crystal & space group & case & theory & volume [Å³/atom] \\
\hline
NiPt$_3$Al$_8$ & No. 221 & - & PET-OMat-S (machine-learned potential) & 17 \\
Ir$_5$RhSi$_4$ & No. 12 & (001) biaxial strain, ε = +1.2% & PBEsol & 14 \\
CdHg$_2$ZnSTe$_3$ & No. 38 & - & HSE06 & 31 \\
PtTe$_5$ & No. 65 & at 1.5 GPa & rVV10 & 30 \\
MgSnZn2Te4 & I-4 & - & HSE06 & 34 \\
Ti$_3$Ta$_3$C$_4$N$_2$ & No. 99 & - & PBEsol & 10 \\
chalcopyrite MgGeAs$_2$ & - & at 2 GPa & HSE06 & 24 \\
Hf$_2$SeS$_3$ & No. 164 & - & rVV10 & 24 \\
Na2SnMg2Te4 & C2/m & - & PET-OMat-S (machine-learned potential) & 33 \\
Os6AlSi & P4/mmm & - & r²SCAN+rVV10 & 14 \\
zinc-blende AlP & - & (111) biaxial strain, ε = -1.6% & LDA & 20 \\
NbMo$_4$Pt$_2$Ru & No. 115 & - & SOGGA11 & 16 \\
Pt$_3$Pd & No. 65 & - & PET-OMat-S (machine-learned potential) & 15 \\
MgY$_3$O & No. 221 & - & LDA & 21 \\
Cs2Li4PSb & Pmm2 & - & HISS+SOC & 28 \\
NaLaOsH$_6$ & No. 216 & - & r2SCAN & 11 \\